LaVNiP2 in I-4m2 / PBEsol / density of states within about 0.4 eV of the Fermi energy 0.779 states/eV per atom / spin polarisation in the vicinity of the Fermi level 5.72 % / largest atomic spin magnetic moment 0.871 μ_B